First-principles data

Crystal & System & Method & Remark & Barrier height from the adsorbed reactant to the transition state [eV] & TS energy vs. gas-phase reactant [eV] \\
\hline
reaction Si2Cl6* → 2 SiCl3* on Si-terminated CoSi2(111) precovered with 1.3 iPr-amd per nm² & 1.49 nm² cell, iPr-amd: N,N'-diisopropylacetamidinate & optB88-vdW//rev-vdW-DF2 & the same calculation in rev-vdW-DF2 missed its lab check on clean surfaces' barriers; only an estimate, as no saddle converged & 1.94 & 1.18 \\